DFT results

formula, space group, theory, largest persistent d-electron local moment in the paramagnet [μ_B], largest instantaneous d-shell magnetic moment [μ_B], quasiparticle mass renormalization
intermetallic Mo4Ir3Pt, "Fmm2, no. 42", PBEsol+DMFT, 0.084, 1.763, 1.077